DFT results

[r²SCAN] BaPd8As4 in I4/m: C11 = 143 GPa, C12 = 113 GPa, C13 = 92.8 GPa, C33 = 139 GPa, C44 = 34.5 GPa, C66 = 26.3 GPa
[r²SCAN+rVV10] triclinic H3BO3: C24 = -2.2 GPa, C25 = -4.0 GPa, C26 = -14.6 GPa, C34 = -0.5 GPa, C35 = -8.8 GPa, C36 = -4.8 GPa
[r²SCAN+U] Fe1 In1 Ir1 O6 in P-31c, #163: C11 = 319 GPa, C12 = 157 GPa, C13 = 125 GPa, C33 = 204 GPa, C44 = 88.5 GPa, C15 = -20.7 GPa
[r²SCAN] orthorhombic TiNiSi: C44 = 126 GPa, C55 = 121 GPa, C66 = 142 GPa